## α-cristobalite SiO2(101) with a single-silanol density of 4.9 nm⁻², band of the C-H stretch of CH bonded to two C and O (one mode per cell) at the reacting site after the step O-SiMe3* + AlMe2(OiPr) → O-AlMe(OiPr)* + SiMe4 (earlier: SiMe3(NMe2) binds at O-H and loses NMe2 as HNMe2), 1.6 nm² supercell
rev-vdW-DF2 results
remark: such values missed their lab check in r2SCAN+rVV10; the product may have lower forms
ν̃_harm: 2868 cm^-1